DFT results

- Mg$_2$SSe (P3m1, No. 156), at 6 GPa: mBJ (remark: doubtful) hole mass (harmonic mean over directions) 0.845 m_e
- γ-Mg$_2$GeO$_4$: DFT-LDA hole mass (harmonic mean over directions) 0.887 m_e